Computed values

rev-vdW-DF2 run on uncoated AlN(10-10) substrate, ordered monolayer of the phosphonic acid C10H6F17O3P (R-PO(OH)2 → RPO3H* + H*, R = 1H,1H,2H,2H-perfluorodecyl, H* on a surface anion), packing density 2.16 molecules/nm², 1 per supercell (remark: protons moved, so the layer isn't quite the equation's product) finished: n(gauche) for the tail bonds = 0 per cell, average number of bonds to the surface = 2 per molecule, average O–Al bond length (molecule–surface) = 1.76 angstrom
r²SCAN run on a-In-Ga-O (cation ratio In:Ga = 1:5), O atom (bonded to 3 Ga; 3.69 Å from the defect) at an O vacancy holding one H (charge +1; as H on metal; the missing O was bonded to 4 Ga; nearest metals Ga at 1.9 Å, Ga at 2.1 Å, Ga at 2.5 Å, Ga at 2.7 Å and Ga at 3.0 Å) (remark: not checked against measurements; a learned potential made the glass; the structure isn't a minimum in HSE06; includes a lasting rearrangement of the glass; without the cell's charged background, about 0.2 eV higher per unit of positive charge; with the core hole its sign may differ) finished: initial-state ΔBE(O 1s) vs. the O mean in the defect-free film = -0.23 eV, change in the atom's initial-state O 1s binding energy on introducing the defect = -0.10 eV